Q: What does GW (G0W0@PBE) give for sodium chloride (at 2 GPa)?
A: The calculated smallest direct gap is 8.399 eV.
In the lab, NaCl (NaCl structure, Fm-3m) at ambient pressure shows a band gap of 8.5 eV (approximate value).

Q: What does r²SCAN give for YAl3C3 (No. 194)?
A: The volume is 12.5 Å3/atom.